Calculated properties

Al by MS2 -> density of electronic states g(E) within roughly 0.4 eV on either side of the Fermi level 0.402 states/eV per atom
L12 NbZn3, cadmium at the zinc position, 1 out of 24 by GGA-PBE -> density of electronic states g(E) within roughly 0.4 eV on either side of the Fermi level 0.356 states/eV per atom